DFT results

Neutral antisite aluminum on the titanium sublattice in Ti3Ir2NiAl3 in P-62m, No. 189 (27-atom cell) was studied in r2SCAN, where its mean radial displacement of the defect's first coordination shell (positive outward) equals -0.009 Å and its maximum change in position of a host atom equals 0.048 Å.